Computed values

Na4AlInI6 [C2/m]
functional: OFR2
enthalpy of formation: -1.10 eV atom⁻¹

C$_{2}$Hf$_{2}$NTa [I4mm, no. 107]
functional: LDA
remark: doubtful: it includes the strain energy of another functional's geometry
enthalpy of formation: -1.43 eV atom⁻¹

Au$_{4}$V [I4/m, no. 87]
functional: BEEF-vdW
remark: not the ground state
enthalpy of formation: 0.03 eV atom⁻¹

CuHg$_{2}$ScTe$_{4}$ [Cm, no. 8]
functional: PBEsol
enthalpy of formation: -0.34 eV atom⁻¹